Calculated properties

Calculations on Al on Cd's site at the Cd core of the 30° Shockley partial in CdTe (space group F-43m, no. 216) (Burgers vector 1/6⟨112⟩, line along ⟨110⟩, glide plane (111), core structure: glide set, unreconstructed, one defect per 18.5 Å of line) with r²SCAN yield a distance from Al to its nearest atom (at the core, charge +1) of 2.64 Å, a Löwdin charge of Al (at the core, charge +1) of 0.25 e, a distance of its best site from the core's centre (charge +1) of 6.4 Å and an excess Voronoi volume of its best site in the clean core (charge +1) of -1.2 %.